We ran PW91 on trigonal Sn$_{5}$Si$_{3}$ in P3m1, #156 (under biaxial strain of +0.75% in the (0001) plane) and found that its volume is 30.8 Å³/atom.
When HfZr2Fe in P4/mmm is calculated with LDA, the density is 9.671 g/cm³, the mean distance to the nearest neighbour is 2.787 Å, the lattice constant a is 3.144 Å, the lattice constant c is 7.238 Å and the mean distance from the Zr site to its 13 nearest neighbours is 2.972 Å.